First-principles data

TPSS run on TaIrSi [F-43m], -0.75% biaxial strain in the (001) plane finished: ΔE vs. the undeformed cell = 1.566 meV per atom, average in-plane stress (tensile positive) = -2.014 GPa
MACE-MPA-0 (machine-learned potential) run on L12 ZrPt3, -1.5% biaxial strain in the (001) plane finished: ΔE vs. the undeformed cell = 8.290 meV per atom, average in-plane stress (tensile positive) = -5.506 GPa
PET-OMAD-S (machine-learned potential) run on Na2HgSiS4 [I-42m], -4.5% uniaxial strain along [110], other dimensions held finished: ΔE vs. the undeformed cell = 11.32 meV per atom, uniaxial normal stress (compression negative) = -3.433 GPa
r2SCAN run on Rb3TlCl4 [I4/mmm], -3% biaxial strain in the (100) plane finished: ΔE vs. the undeformed cell = 10.67 meV per atom, average in-plane stress (tensile positive) = -1.766 GPa
AM05 run on B2Al4P5As [P3m1], -0.75% biaxial strain in the (0001) plane finished: ΔE vs. the undeformed cell = 1.204 meV per atom, average in-plane stress (tensile positive) = -1.437 GPa
PET-OMat-S (machine-learned potential) run on ScRuCo2C [P4/mmm], +2% biaxial strain in the (001) plane finished: ΔE vs. the undeformed cell = 11.49 meV per atom, average in-plane stress (tensile positive) = 7.419 GPa
SevenNet-l3i5+D3(BJ) (machine-learned potential) run on CdSbO2F [P21/m], +0.5% biaxial strain in the (100) plane finished: ΔE vs. the undeformed cell = 0.293 meV per atom, average in-plane stress (tensile positive) = 0.602 GPa
PBEsol run on GaTaO4 [Cmmm], +3% uniaxial strain along [010] finished: ΔE vs. the undeformed cell = 5.928 meV per atom, uniaxial normal stress (compression negative) = 5.790 GPa
LDA run on monoclinic Ga2O3, -2% biaxial strain in the (001) plane finished: ΔE vs. the undeformed cell = 8.487 meV per atom, average in-plane stress (tensile positive) = -6.448 GPa
PBEsol run on Rb2NaInI4 [P2/m], +0.75% biaxial strain in the (100) plane finished: ΔE vs. the undeformed cell = 0.218 meV per atom, average in-plane stress (tensile positive) = 0.110 GPa
r²SCAN+D3(BJ) run on Sr3Bi2Se6 [R-3m], -0.5% uniaxial strain along [1-100] finished: ΔE vs. the undeformed cell = 0.144 meV per atom, uniaxial normal stress (compression negative) = -0.307 GPa
GFN1-xTB (tight binding) run on c-BN, -0.5% biaxial strain in the (111) plane finished: ΔE vs. the undeformed cell = 0.963 meV per atom, average in-plane stress (tensile positive) = -5.347 GPa
BEEF-vdW run on Ac2Lu2Te5S [Cm], -2.4% biaxial strain in the (010) plane finished: ΔE vs. the undeformed cell = 11.55 meV per atom, average in-plane stress (tensile positive) = -2.308 GPa
r²SCAN+rVV10 run on 2H-SnS2 [P-3m1], -1% uniaxial strain along [1-100] finished: ΔE vs. the undeformed cell = 0.949 meV per atom, uniaxial normal stress (compression negative) = -1.260 GPa
PBEsol run on InTaO4 [Cmmm], +4.5% biaxial strain in the (001) plane finished: ΔE vs. the undeformed cell = 44.41 meV per atom, average in-plane stress (tensile positive) = 12.42 GPa
PBEsol run on Ga2AlNP2 [Imm2], -2% biaxial strain in the (001) plane finished: ΔE vs. the undeformed cell = 7.404 meV per atom, average in-plane stress (tensile positive) = -3.486 GPa
SevenNet-l3i5 (machine-learned potential) run on NiWO4 [P2/c], -1.5% biaxial strain in the (100) plane (remark: not the ground state) finished: ΔE vs. the undeformed cell = 3.532 meV per atom, average in-plane stress (tensile positive) = -3.370 GPa
PET-MAD-S 1.6+D3(BJ) (machine-learned potential) run on beta-GaS, +1.2% shear strain between [1-100] and [0001] finished: ΔE vs. the undeformed cell = 0.078 meV per atom, shear stress component = 0.095 GPa
MACE-MPA-0 (machine-learned potential) run on Mn3ZnS2Te2 [Pm], +3.6% shear strain between [001] and [010] (remark: doubtful) finished: ΔE vs. the undeformed cell = 1.006 meV per atom, shear stress component = 0.349 GPa
vdW-DF run on 4H-ZnS, +1% uniaxial strain along [0001] finished: ΔE vs. the undeformed cell = 0.786 meV per atom, uniaxial normal stress (compression negative) = 1.144 GPa
r2SCAN run on LiScPtSn [F-43m], +3% biaxial strain in the (001) plane finished: ΔE vs. the undeformed cell = 13.71 meV per atom, average in-plane stress (tensile positive) = 4.297 GPa
r²SCAN-L run on LaHfNbO6 [P-31c], +1% biaxial strain in the (0001) plane finished: ΔE vs. the undeformed cell = 2.189 meV per atom, average in-plane stress (tensile positive) = 2.872 GPa
r2SCAN run on L12 Pd3Sn [Pm-3m], +1% biaxial strain in the (110) plane finished: ΔE vs. the undeformed cell = 2.604 meV per atom, average in-plane stress (tensile positive) = 2.589 GPa
r2SCAN run on Ag2VPO6 [C2/m], +2% biaxial strain in the (010) plane, other dimensions held finished: ΔE vs. the undeformed cell = 4.568 meV per atom, average in-plane stress (tensile positive) = 2.838 GPa
PBEsol run on HfZrSi2O8 [I-4], +2.4% biaxial strain in the (001) plane finished: ΔE vs. the undeformed cell = 16.67 meV per atom, average in-plane stress (tensile positive) = 11.10 GPa
PBEsol+D4 run on H3SBr [R3m], -1.5% uniaxial strain along [1-100] finished: ΔE vs. the undeformed cell = 0.231 meV per atom, uniaxial normal stress (compression negative) = -0.339 GPa
PET-OMAD-S (machine-learned potential) run on Sc2InN3 [Immm], +1% uniaxial strain along [100] finished: ΔE vs. the undeformed cell = 1.184 meV per atom, uniaxial normal stress (compression negative) = 3.247 GPa
MS0 run on zinc blende SiGe, +0.5% uniaxial strain along [110] finished: ΔE vs. the undeformed cell = 0.208 meV per atom, uniaxial normal stress (compression negative) = 0.778 GPa
PET-OMat-S (machine-learned potential) run on Rb3K3TeS2Se3 [R3], +1.5% uniaxial strain along [1-100] finished: ΔE vs. the undeformed cell = 0.490 meV per atom, uniaxial normal stress (compression negative) = 0.274 GPa
PET-OMAD-S (machine-learned potential) run on Ga2BP3 [Cmc21], +0.75% uniaxial strain along [010] finished: ΔE vs. the undeformed cell = 0.521 meV per atom, uniaxial normal stress (compression negative) = 1.307 GPa
HISS run on B1 CdO, +1.6% biaxial strain in the (001) plane finished: ΔE vs. the undeformed cell = 4.057 meV per atom, average in-plane stress (tensile positive) = 3.035 GPa
PBEsol run on delafossite CuInO2 [R-3m], +0.5% uniaxial strain along [0001] finished: ΔE vs. the undeformed cell = 0.216 meV per atom, uniaxial normal stress (compression negative) = 1.248 GPa